Simulation summary

SiF4 (space group I-43m); rVV10; lowest optical phonon frequency at Γ (imaginary shown as negative): 118.9 cm⁻¹
BaMg2S3 (space group P-3m1); r2SCAN; lowest optical phonon frequency at Γ (imaginary shown as negative): 85.21 cm⁻¹; directionally averaged lattice thermal conductivity κL at 300 K: 1.877 W/(m K); κL perpendicular to c at 300 K: 1.913 W/(m K); κL along the c axis at 300 K: 1.806 W/(m K); directionally averaged lattice thermal conductivity at 300 K without isotope scattering: 1.887 W/(m K)
HgZn2Sn2Te5 (space group Imm2); PET-OMAD-S (machine-learned potential); lowest optical phonon frequency at Γ (imaginary shown as negative): -66.65 cm⁻¹
FeGa2Te4 (space group P-42m), -3.6% uniaxial strain along [001], other dimensions held; PBEsol (remark: not the ground state); lowest optical phonon frequency at Γ (imaginary shown as negative): 49.32 cm⁻¹
Zn2Ga3AlO8 (space group R-3m), +3% biaxial strain in the (0001) plane; PBEsol; lowest optical phonon frequency at Γ (imaginary shown as negative): 133.5 cm⁻¹; direction-averaged optical dielectric constant: 4.172; mean long-wavelength refractive index: 2.043; Δn (ne − no): -0.052
ordered In0.75Al0.25P0.5Sb0.5 (space group Pmm2); r2SCAN; lowest optical phonon frequency at Γ (imaginary shown as negative): 37.14 cm⁻¹
ZnTeO4 (space group P2/c), P = 4 GPa; HSE06; lowest optical phonon frequency at Γ (imaginary shown as negative): 119.5 cm⁻¹
In2Sb (space group P6_3/mmc); r2SCAN; lowest optical phonon frequency at Γ (imaginary shown as negative): -42.59 cm⁻¹
V8Pd (space group I4/mmm); r2SCAN; lowest optical phonon frequency at Γ (imaginary shown as negative): 145.0 cm⁻¹
In6PSb5 (space group C222); PET-OMat-S (machine-learned potential); lowest optical phonon frequency at Γ (imaginary shown as negative): 36.28 cm⁻¹
K2AgOBr (space group P4/mmm), at the lattice parameters of K2NaOBr; GAM; lowest optical phonon frequency at Γ (imaginary shown as negative): 50.96 cm⁻¹
Ta2Ag (space group P4/nmm), at the lattice parameters of Ta2Pd; r2SCAN; lowest optical phonon frequency at Γ (imaginary shown as negative): 85.56 cm⁻¹
SnPtS2Te2 (space group P2/m), under uniaxial strain of -1.2% in the [100] direction; rVV10 (remark: doubtful: it relaxed to a cell whose proportions differ from the given one's by over 8%); lowest optical phonon frequency at Γ (imaginary shown as negative): 69.60 cm⁻¹
Rb2NaInF6 (space group I4/m); PBEsol; lowest optical phonon frequency at Γ (imaginary shown as negative): 18.05 cm⁻¹; direction-averaged optical dielectric constant: 2.192; mean long-wavelength refractive index: 1.480; Δn (ne − no): 0.001
MgCu2GeTe4 (space group I-42m), P = 6 GPa; PET-OMat-S (machine-learned potential); lowest optical phonon frequency at Γ (imaginary shown as negative): 18.81 cm⁻¹
NbTiCN (space group P-6m2); PET-OMat-S (machine-learned potential); lowest optical phonon frequency at Γ (imaginary shown as negative): 104.9 cm⁻¹
Ga3N2As (space group P3m1), +2% biaxial (10-10) strain at constant perpendicular cell length; PET-MAD-S 1.6 (machine-learned potential); lowest optical phonon frequency at Γ (imaginary shown as negative): 44.23 cm⁻¹
InGeS3 (space group P-31m); HSE06+D3(BJ); lowest optical phonon frequency at Γ (imaginary shown as negative): 54.94 cm⁻¹
graphite (C) (space group P6_3/mmc), +2.4% [11-20]/[0001] shear strain; LDA; lowest optical phonon frequency at Γ (imaginary shown as negative): 44.40 cm⁻¹
Sr2SeF2 (space group I4/mmm); PET-MAD-S 1.6 (machine-learned potential); lowest optical phonon frequency at Γ (imaginary shown as negative): 97.25 cm⁻¹
TaZrN2 (space group Pmc2_1); PET-OMAD-S (machine-learned potential); lowest optical phonon frequency at Γ (imaginary shown as negative): 66.22 cm⁻¹
BeMgGe2As4 (space group I-42m); rVV10; lowest optical phonon frequency at Γ (imaginary shown as negative): 78.27 cm⁻¹
Mg2YSbO6 (space group R-3); PBEsol; lowest optical phonon frequency at Γ (imaginary shown as negative): 163.6 cm⁻¹; direction-averaged optical dielectric constant: 3.634; mean long-wavelength refractive index: 1.906; Δn (ne − no): 0.004
AgCNS (space group Pnnm), -1.5% biaxial strain in the (001) plane; HSE06; lowest optical phonon frequency at Γ (imaginary shown as negative): 16.96 cm⁻¹
B2S2Te9 (space group C2); HSE06+D3(BJ); lowest optical phonon frequency at Γ (imaginary shown as negative): 22.39 cm⁻¹
Nb3V2Cr (space group Cmmm), +3.6% biaxial strain in the (001) plane; HSEsol; lowest optical phonon frequency at Γ (imaginary shown as negative): 108.7 cm⁻¹
VWRhAg (space group Pmmm); MACE-MPA-0 (machine-learned potential) (remark: doubtful: it relaxed to a cell whose proportions differ from the given one's by over 8%); lowest optical phonon frequency at Γ (imaginary shown as negative): -27.92 cm⁻¹
SrPt2ZnMg (space group I-4m2); PET-OMAD-S (machine-learned potential); lowest optical phonon frequency at Γ (imaginary shown as negative): 79.51 cm⁻¹
SrZn2N2 (space group P-3m1); PBEsol; lowest optical phonon frequency at Γ (imaginary shown as negative): 129.2 cm⁻¹
BaCuSn2 (space group R-3m); r2SCAN; lowest optical phonon frequency at Γ (imaginary shown as negative): 74.95 cm⁻¹; phonon-limited in-plane resistivity ρab at 300 K: 21.59 uOhm cm; ρc (phonon-limited, 300 K): 37.17 uOhm cm; electron-phonon interaction constant lambda: 0.329; electronic mean free path ℓ at 300 K: 10.24 nm
K2CaCl4 (space group C2/m), +1% isotropic strain within the (010) plane; r2SCAN; lowest optical phonon frequency at Γ (imaginary shown as negative): 71.88 cm⁻¹; direction-averaged optical dielectric constant: 2.449; mean long-wavelength refractive index: 1.565
ordered Sn0.5Ge0.5 (space group Imm2); PBEsol (remark: metallic, and in good metals electrons carry most of the heat; the lattice part leaves out scattering by electrons, so may be too high); lowest optical phonon frequency at Γ (imaginary shown as negative): 52.68 cm⁻¹; directionally averaged lattice thermal conductivity κL at 300 K: 17.01 W/(m K); directionally averaged lattice thermal conductivity at 300 K without isotope scattering: 18.10 W/(m K)